Calculated properties

With B3LYP-D4/C-PCM with 12 explicit outer waters, we obtain for [In(C10H8N2)(H2O)4]³⁺ in aqueous solution (octahedral, singlet, ligand bound by 2 ring N; ligand, in any protonation state: 2,2′-bipyridine) a mean bond length from In to the ligand's ring N of 2.248 Å, a mean bond length from In to water of 2.197 Å, a number of hydrogen bonds donated to the outer waters of 8 and a number of hydrogen bonds accepted from the outer waters of 0.00.
With B3LYP-D4/C-PCM with 12 explicit outer waters, we obtain for [In(C7H6N2)(H2O)5]³⁺ in aqueous solution (octahedral, singlet, ligand bound by 1 ring N, protonated at ring N; ligand, in any protonation state: benzimidazole) a mean bond length from In to the ligand's ring N of 2.189 Å, a mean bond length from In to water of 2.212 Å, a number of hydrogen bonds donated to the outer waters of 9 and a number of hydrogen bonds accepted from the outer waters of 1.